Simulation summary

1. rock-salt NiO(100)/tetragonal LaCuOS(001): r2SCAN+rVV10 work of separation 1.29 J/m², shortest distance across 2.08 Å, interface dipole -0.499 eV